Calculated properties

DFT-LDA run on Mn2Co2Al3In in Fmmm (remark: doubtful: it includes the strain energy of another functional's geometry) finished: mixing energy relative to MnCoAl2 and MnCoIn2 in the P4/mmm structure = 83.60 meV/atom